Compound; Space group; System; Method; Result
monoclinic LiP3H2; Cc; -; DFT-r2SCAN; formation energy per atom -0.22 eV/atom
rhombohedral Co2Sn3Te3; R-3; (10-11) face; the study of adsorption in HSE06 (starting from r2SCAN+rVV10's structures); ΔE_H* (HSE06) -0.19 eV
Sm3Re2O9; P-1; -; derived from HSE06, and from the study of doping limits (r2SCAN, against HSE06's band edges); energy span from the hole-doping limit to the electron-doping limit 1.49 eV
tetragonal spinel Zn2GeO4; -; -; DFT-r2SCAN; formation energy per atom -1.75 eV/atom
orthorhombic Zn5O4F2; Pnnm; -; DFT-r2SCAN; "D_calc 5.62 g/cm³; energy relative to competing phases 19 meV/atom; atomisation energy per atom 3.74 eV/atom"
orthorhombic La3NiBi; Pnma; (101) face, NSP calculation; DFT-r2SCAN; surface energy γ 0.75 J/m^2
RbZnP; P63/mmc; -; the study of doping limits (r2SCAN+rVV10, against HSE06's band edges); "p-type doping limit relative to the valence band maximum -0.87 eV; n-type doping limit (E_CBM − E_F) -0.67 eV"
tetragonal ordered Ta2Se0.5S0.5; P4/nmm; -; r2SCAN+D4; "D_calc 12.76 g/cm³; energy relative to competing phases 33 meV/atom; N(E_F) 0.59 per eV per atom"